First-principles data

Task: estimate the r2SCAN ΔSCF on r2SCAN+rVV10 geometries result for a surface Hf atom (bonded to 6 O and Cl; 2.9 Å below the surface's top heavy atom; one of 3 alike) of chlorinated monoclinic HfO2(-111), with 2.3 terminal Cl and 6.9 bridging Cl per nm² (remark: its lab check passed, but had no case like this; less sure for a transition metal in a compound).
Answer: core-level Hf 4f7/2 binding-energy shift (relative to the substrate's own line) 0.21 eV, initial-state part of the Hf 4f7/2 shift (relative to the substrate's own line) 0.20 eV and final-state (screening) part of the Hf 4f7/2 shift (relative to the substrate's own line) 0.01 eV